Calculated properties

## NaLi2Sc3S6 [C2/m]
DFT (r2SCAN) results
mean atomic volume: 18.8 Å³/atom

## Na2LiSnBr6 [R3]
r2SCAN+rVV10 results
electron DOS effective mass: 7.4 m_0
300 K effective density of conduction-band states NC: 5.1e+20 per cm³
energy of the next same-spin conduction band above the lowest conduction band: 3.25 eV
mh*: 8.6 m_0
mdh*: 13 m_0
effective valence band density of states (300 K): 1.2e+21 per cm³

## CaAg3F12 [R-3c]
DFT (r2SCAN) results
formation energy from the elements: -1.60 eV per atom

## Fr2Zn2Se3 [C2/m]
r2SCAN+rVV10 results
energy above the convex hull: 64 meV atom⁻¹
mass per unit volume: 6.22 g/cm^3
spin-orbit-corrected formation energy per atom: -1.059 eV per atom

## CsNaZn3O4 [Cm]
r2SCAN shifted to the HSE06 gap results
principal refractive index at 589 nm (56° from a): 1.92
589 nm refractive index for polarization 13° off the c-axis: 1.96
n (E ∥ b, λ = 589 nm): 1.97

## C16H11ClN2OS2 [P-1]
r2SCAN+rVV10 results
dNN(C–H): 1.08 Å
dNN(C–O): 1.23 Å
dNN(C–N): 1.31 Å
shortest C–C bond length: 1.38 Å
dNN(C–S): 1.72 Å
dNN(C–Cl): 1.74 Å

## Ag2PbPuCl8 [P-1]
r2SCAN+rVV10 results
saturation magnetic polarisation Js: 0.14 T

## C11H11CdN3O8 [P-1]
r2SCAN+rVV10 results
calculated VBM–CBM gap: 2.24 eV

## RbMn2PuCl8 [R32]
hybrid DFT (HSE06) results
size of the largest magnetic moment inside any plutonium atomic sphere: 4.74 Bohr magnetons
size of the largest magnetic moment inside any manganese atomic sphere: 4.27 Bohr magnetons

## CsTlTcCl6 [P-31c]
r2SCAN+rVV10 results
principal component of the electric field gradient at the technetium site: 0.158 ×10²¹ V/m²
electric field gradient asymmetry η at the technetium nucleus: 0.07
Tc quadrupolar coupling constant CQ (absolute value): 0.491 MHz
Tc NQR frequency ν_NQR (highest line): 0.082 MHz
principal component of the electric field gradient at the chlorine site: 14.6 ×10²¹ V/m²
electric field gradient asymmetry η at the chlorine nucleus: 0.17

## Gd6OsO12 [R-3]
DFT (r2SCAN) results
fully spin-polarised energy range at the top of the valence band: 0.97 eV
energy of the other spin channel's band edge above the conduction band minimum: 0.59 eV

## Ba2Ag5In5 [Pmmm]
DFT (r2SCAN) results
dNN(Ag–In): 2.88 Å
shortest In–In bond length: 3.06 Å
dNN(Ba–In): 3.45 Å

## Ti3MoRu [Cmcm]
DFT (r2SCAN) results
resistivity–mean free path product along the worst axis: 18.8 ×10⁻¹⁶ Ω m²
current spin polarization: 1 %

## ZnInSn2 [P4/mmm]
DFT (r2SCAN) results
calculated VBM–CBM gap: 0.00 eV

## Sc8CO3N3 [R-3m]
DFT (r2SCAN) results
scandium 3d density of states at the Fermi energy per eV per scandium atom: 0.52
carbon 2p density of states at the Fermi energy per eV per carbon atom: 0.012
oxygen 2p density of states at the Fermi energy per eV per oxygen atom: 0.043
nitrogen 2p density of states at the Fermi energy per eV per nitrogen atom: 0.042

## La3P2Te [Immm]
r2SCAN+rVV10 results
Drude plasma frequency: 3.46 eV
root mean square (RMS) electron velocity on the Fermi surface: 6.52 ×10⁵ m/s
figure of merit ρ0λ: 27.3 ×10⁻¹⁶ Ω m²
smallest principal plasma frequency: 3.21 eV
maximum plasma energy ħω_p: 3.64 eV
ρ0λ along the best axis: 25.4 ×10⁻¹⁶ Ω m²